crystal  symmetry  case  functional  result
Hf2PtPd  Cmmm  -  PBEsol+DMFT  highest long-lived on-site d-electron moment in the paramagnetic (PM) phase 0.024 μB; largest instantaneous d-electron local moment 0.805 μB; quasiparticle mass enhancement 1/Z 1.006
BaMn2As2O  P4/mmm  -  PBEsol+DMFT  highest long-lived on-site d-electron moment in the paramagnetic (PM) phase 3.585 μB; largest instantaneous d-electron local moment 3.762 μB
MnSn  P213  on the lattice of MnGe  PBEsol+DMFT  highest long-lived on-site d-electron moment in the paramagnetic (PM) phase 1.328 μB; largest instantaneous d-electron local moment 2.275 μB; quasiparticle mass enhancement 1/Z 2.794
LaNiPdAs2  I-4m2  +1% biaxial strain in the (110) plane  PBEsol+DMFT  highest long-lived on-site d-electron moment in the paramagnetic (PM) phase 0.060 μB; largest instantaneous d-electron local moment 0.973 μB; quasiparticle mass enhancement 1/Z 1.186
MgZrRhZn  F-43m  -  PBEsol+DMFT  highest long-lived on-site d-electron moment in the paramagnetic (PM) phase 0.057 μB; largest instantaneous d-electron local moment 1.135 μB; quasiparticle mass enhancement 1/Z 1.032
MgFePt2  P4/mmm  -  PBEsol+DMFT  highest long-lived on-site d-electron moment in the paramagnetic (PM) phase 2.794 μB; largest instantaneous d-electron local moment 2.948 μB
HfV2PtS8  C2/m  -  PBEsol+DMFT  highest long-lived on-site d-electron moment in the paramagnetic (PM) phase 0.836 μB; largest instantaneous d-electron local moment 1.886 μB; quasiparticle mass enhancement 1/Z 1.985
MnCo2Pd  P4mm  at 6 GPa  PBEsol+DMFT  highest long-lived on-site d-electron moment in the paramagnetic (PM) phase 3.678 μB; largest instantaneous d-electron local moment 3.812 μB